{"compound": "O vacancy in the vicinity of the a-SiO2/a-Al2O3 interface", "system": "at a depth of 1.4 Å in amorphous SiO2 from interface 2, with 1 Al and 1 Si nearest neighbors", "method": "hybrid DFT (HSE06)", "remark": "one site in one model", "net spin moment (charge state +1) [μB]": 1, "shortest distance across the vacancy, Si-Al (charge state +1) [Å]": 3.42, "largest Hirshfeld spin of one atom, on Si (charge state +1) [μB]": 0.58}
{"compound": "dangling bond on an In atom bonded to two P and one O, close to the interface of In-terminated InP(001) with Al2O3", "system": "site in InP, distance to interface 2 = 0.3 Å, lower (001) face terminated by cations, next to Al2O3", "method": "hybrid DFT (HSE06)", "remark": "one site in one model", "net spin moment (charge state -1) [μB]": 0.00, "length of the In atom's shortest bond, to O (charge state -1) [Å]": 2.176, "intrinsic atomic orbital (IAO) charge of the In atom (charge state -1) [e]": 0.53}
{"compound": "O on Se's site beside a vacancy of Se across the layer in free-standing monolayer 2H-MoSe2", "method": "hybrid DFT (HSE06)", "remark": "such sites, shapes and spins missed their lab check", "net spin moment (charge -1) [μB]": 1, "distance from the O atom to its nearest neighbour, Mo (charge -1) [Å]": 2.03, "Bader charge of the O atom (charge -1) [e]": -1.12}
{"compound": "N-doped Janus 2H-WSSe monolayer, N on the Se sublattice, free-standing", "method": "hybrid DFT (HSE06)", "remark": "such sites, shapes and spins missed their lab check", "net spin moment (charge +1) [μB]": 0.0, "distance from the N atom to its nearest neighbour, W (charge +1) [Å]": 1.97, "Bader charge of the N atom (charge +1) [e]": -1.28, "net spin moment (charge 0) [μB]": 1, "distance from the N atom to its nearest neighbour, W (charge 0) [Å]": 2.00, "Bader charge of the N atom (charge 0) [e]": -1.27}
{"compound": "an O vacancy near the interface of monoclinic HfO2(001) on amorphous SiO2", "system": "0.2 Å into the monoclinic HfO2 from interface 1, at a site bonded to 2 Hf + 1 Si", "method": "hybrid DFT (HSE06)", "remark": "one site in one model; the defect moves or rebonds away from this site", "net spin moment (charge state +2) [μB]": 0.00, "shortest distance across the vacancy, Si-Hf (charge state +2) [Å]": 3.07}
{"compound": "single W atom adsorbed on a suspended 2H-WSe2 monolayer", "method": "hybrid DFT (HSE06)", "remark": "the same atoms are lower as another defect; such sites, shapes and spins missed their lab check", "net spin moment (charge +2) [μB]": 0.0, "net spin moment (charge +1) [μB]": 1, "net spin moment (charge 0) [μB]": 0.0, "net spin moment (charge -1) [μB]": 1, "net spin moment (charge -2) [μB]": 0.0}
{"compound": "extra Zn atom in amorphous SiOₓ with x = 1.75", "system": "defect charge 0, energetically preferred site of each cell, arithmetic mean over cells", "method": "DFT (r2SCAN)", "remark": "the glass is a bond-switching model", "net spin moment [μB]": 0}
{"compound": "threefold-coordinated Ga atom with one dangling bond and three As neighbours, near the interface between Al2O3 and In0.5Ga0.5As(110)", "system": "In0.5Ga0.5As side, 1.1 Å from interface 1, i.e. the upper (110) face of In0.5Ga0.5As meeting Al2O3", "method": "hybrid DFT (HSE06)", "remark": "one site in one model; a charge may be bound only by the small cell", "net spin moment (charge state -1) [μB]": 0.00, "length of the Ga atom's shortest bond, to As (charge state -1) [Å]": 2.536, "intrinsic atomic orbital (IAO) charge of the Ga atom (charge state -1) [e]": -0.13}
{"compound": "interstitial H near the interface of SiO2 on the polar faces of GaN", "system": "5.0 Å into the GaN from interface 1, the Ga face, (0001), of GaN against SiO2, bonded to 1 N at charge +1, bonded to 3 Ga at charge -1", "method": "hybrid DFT (HSE06)", "remark": "one site in one model", "net spin moment (charge state +1) [μB]": 0.00, "length of the H atom's shortest bond, to N (charge state +1) [Å]": 1.009, "intrinsic atomic orbital (IAO) charge of the H atom (charge state +1) [e]": 0.25}
{"compound": "an O vacancy near the interface of HfO2/SiO2 on Si(001)", "system": "2.7 Å into the amorphous SiO2 from interface 2, the first interface of SiO2 with HfO2, at a site bonded to 2 Si", "method": "hybrid DFT (HSE06)", "remark": "one site in one model", "net spin moment (charge state +2) [μB]": 0.00, "shortest distance across the vacancy, Si-Si (charge state +2) [Å]": 4.65}
{"compound": "complex of an O vacancy and 2 substitutional La (replacing 2 neighboring Hf) close to the amorphous HfO2/amorphous In2O3 interface", "system": "z = 5.4 Å into amorphous HfO2, with z = 0 at interface 1", "method": "hybrid DFT (HSE06)", "remark": "one site in one model", "net spin moment (charge state +2) [μB]": 0.00}
{"compound": "Si on In's site with added H near the interface of amorphous Al2O3 on amorphous In3GaZn2O8", "system": "2.3 Å into the amorphous In3GaZn2O8 from interface 1", "method": "hybrid DFT (HSE06)", "remark": "one site in one model", "net spin moment (charge state +2) [μB]": 0.00}
{"compound": "complex of a Ga vacancy and 2 added H near the a-SiO2/a-InGaZnO4 interface", "system": "z = 2.6 Å into amorphous InGaZnO4, with z = 0 at interface 1", "method": "hybrid DFT (HSE06)", "remark": "one site in one model", "net spin moment (charge state -1) [μB]": 0.00}
{"compound": "V_O + S near the interface of a-Al2O3 on a-InGaZnO4", "system": "z = 0.7 Å into amorphous InGaZnO4, with z = 0 at interface 2", "method": "hybrid DFT (HSE06)", "remark": "one site in one model", "net spin moment (charge state +2) [μB]": 0.00, "length of the S atom's shortest bond, to O (charge state +2) [Å]": 1.602, "intrinsic atomic orbital (IAO) charge of the S atom (charge state +2) [e]": 0.41}
{"compound": "interstitial H near the interface of Si3N4 on Si(001)", "system": "2.1 Å into the Si from interface 1, bonded to 1 Si at charge +1, bonded to 1 Si at charge -1", "method": "hybrid DFT (HSE06)", "remark": "one site in one model; its depth differs with its charge", "net spin moment (charge state +1) [μB]": 0.00, "length of the H atom's shortest bond, to Si (charge state +1) [Å]": 1.517, "intrinsic atomic orbital (IAO) charge of the H atom (charge state +1) [e]": -0.12}
{"compound": "O vacancy with 2 added H atoms near the amorphous Al2O3/amorphous InGaZn4O7 interface", "system": "z = 2.2 Å into amorphous InGaZn4O7, with z = 0 at interface 1", "method": "hybrid DFT (HSE06)", "remark": "one site in one model", "net spin moment (charge state +2) [μB]": 0.00}